According to SOGGA11, orthorhombic PbSn$_{3}$S$_{4}$ (space group Cmmm, #65) has a highest Γ-point phonon frequency of the simulation cell of 239.0 cm^-1.

According to MACE-MPA-0+D3(BJ) (machine-learned potential), monoclinic MgVO$_{2}$ (space group C2/m, #12) (uniaxial ε_[100] = +2%, ε$_{⊥}$ = 0) has a highest Γ-point phonon frequency of the simulation cell of 470.9 cm^-1, an energy relative to the unstrained structure of 3.417 meV/atom and an axial stress under uniaxial loading (tensile positive) of 5.224 GPa.

At the PET-OMat-S (machine-learned potential) level, Ta2W2Ti (space group P-1) shows a highest Γ-point phonon frequency of the simulation cell of 230.4 cm^-1.

At the DFT (r2SCAN) level, monoclinic CsBrCl (space group C2/m, #12) shows a highest Γ-point phonon frequency of the simulation cell of 237.8 cm^-1.

According to BEEF-vdW, cubic BeMg$_{3}$S$_{4}$ (space group P$\bar{4}$3m, #215) has a highest Γ-point phonon frequency of the simulation cell of 450.6 cm^-1, a VRH Poisson's ratio of 0.311, a longitudinal acoustic velocity (polycrystalline average) of 6.806 km s⁻¹, a transverse sound velocity v$_{t}$ of the polycrystalline aggregate of 3.568 km s⁻¹ and a Debye temperature from elastic constants of 432.4 K.

According to DFT (PBEsol), orthorhombic Ba$_{3}$SeTe$_{2}$ (space group Immm, #71) has a highest Γ-point phonon frequency of the simulation cell of 120.9 cm^-1.

According to DFT (r2SCAN), pyrite TiO$_{2}$ has a highest Γ-point phonon frequency of the simulation cell of 686.0 cm^-1.

At the DFT (r2SCAN) level, Sr3SSe2 (space group Immm) shows a highest Γ-point phonon frequency of the simulation cell of 214.4 cm^-1.